Calculated properties

| Compound | Case | Method | Remark | Highest Γ-point phonon frequency [cm^-1] |
|---|---|---|---|---|
| 1T-PdTe2 | (0001) biaxial strain, ε = -1.2% | GGA-PBE | without LO-TO splitting | 181 |